Calculations on Sc3Te (space group Cmcm) with r²SCAN+rVV10 yield a density of 4.63 g/cm³, an energy above competing phases of 15 meV/atom, a cohesive energy of 4.47 eV/atom and a states at Fermi level of 0.73 per eV per atom.

With r²SCAN, we obtain for K2Sr3Br8 (space group C2) a shear modulus of 8 GPa and a Young's modulus of 20 GPa.

Calculations on CuCd2AlS4 (space group Cm) with HSE yield a net magnetic moment of 0.00 μB per atom.

Calculations on a Hf2TiN(001) slab (space group Immm) with r²SCAN+rVV10 yield a work function of 3.57 eV.

With r²SCAN, we obtain for KVMoO6 (space group Pnma) a shear modulus of 24 GPa and a Young's modulus of 60 GPa.

Calculations on a Co8Ir(100) slab (space group I4/mmm) with r²SCAN yield a work function of 4.49 eV.

With r²SCAN, we obtain for MnSi31B16P16 (space group C2) a bulk modulus of 123 GPa.

Calculations on Bi4Te5S (space group Cm) with the study of doping limits (r²SCAN+rVV10, against HSE06's band edges) yield a n-type doping limit below the conduction-band bottom of 0.04 eV and a p-type doping limit above the valence-band top of -0.06 eV.